First-principles data

We ran PET-MAD-S 1.6+D3(BJ) (machine-learned potential) on NaBaHgBi (F-43m) and found that its Voigt–Reuss–Hill shear modulus is 7.44 GPa, its Young's modulus (Voigt–Reuss–Hill average) is 20.32 GPa, its C11 is 48.55 GPa, its C12 is 13.24 GPa, its C44 is 3.80 GPa and its polycrystalline Poisson's ratio ν (Hill average) is 0.365.
When a neutral missing In atom (site 3 of 4) in In4Ga4Se7Te (No. 6) (relative to the pure elements, supercell of 32 atoms) is calculated with rVV10, the energy of formation is 2.2 eV.
We ran HSE06 on TlHfS2F (No. 11) and found that its volume per atom is 24 Å³ per atom.
When HfZrS2Se2 (No. 11) is calculated with LDA, the calculated Eg is 0.5 eV.
When Mg2Al2S5 (C2/m) is calculated with r2SCAN+D3(BJ), the directionally averaged hole effective mass (harmonic mean) is 0.859 m₀.
We ran r²SCAN on WRu2Al (No. 123) and found that its mean density of states in a window of roughly ±0.2 eV centred on EF is 0.524 states/eV per atom and its ⟨vF⟩ is 5.173 10⁵ m/s.
When CaBi2F8 (No. 139) is calculated with SevenNet-0 (machine-learned potential), the lowest optical phonon frequency at Γ (imaginary shown as negative) is 66.45 1/cm.
We ran r²SCAN on a neutral missing Al atom in Zr5AlSn2 (No. 15) (relative to the pure elements, supercell of 32 atoms) and found that its energy of formation is 3.8 eV.
When Ni6Cu3Sn2Sb (P-3m1) is calculated with HSE06, the mean density of states in a window of roughly ±0.4 eV centred on EF is 0.363 states/eV per atom.
When a neutral missing S atom (site 6 of 7) in ZrSn3S7Se (No. 1) (24-atom simulation cell) is calculated with rVV10, the avg. 1NN radial relaxation around the defect (+ outward, − inward) is 0.034 angstrom and the displacement d_max of the most displaced host atom is 0.670 angstrom.
When Sn3AsTe2 (I4/mmm) is calculated with MACE-MPA-0 (machine-learned potential), the compression modulus is 41 GPa.
We ran HSE06 on the (11-20) surface of InNiO3 (R3c) (10.4 Å film) and found that its E_vac − E_CBM is 6.3 eV.
We ran r2SCANh on Al3B2P5 (No. 160) and found that its calculated widest gap in the density of states around EF is 1.728 eV and its calculated HOMO-LUMO energy gap ΔEHL is 1.728 eV.
When the (110) surface of Sc3Co2Pd (P4/mmm) (8.9 Å film) is calculated with r2SCAN+rVV10, the total magnetic moment per atom is 0.1 μB per atom.
When H substituting for O (6-fold site) in Ba3SrNb2O9 (P-3m1) (1 in 18) is calculated with LDA (remark: doubtful: it includes the strain energy of another functional's geometry), the ΔE_sub is 4.9 eV.
When a neutral missing Ir atom (site 3 of 3) in Mo2CrIr5 (No. 38) (relative to the pure elements, supercell of 32 atoms) is calculated with MACE-MPA-0 (machine-learned potential), the energy of formation is 3.0 eV.